compound	symmetry	functional	result
P2TeO7	Cc, #9	DFT-r2SCAN	calculated least direct gap 4.52 eV
Sb2Te2Se	P-3m1, #164	r2SCAN+D4	density 6.07 g/cm³; energy above competing phases -10 meV/atom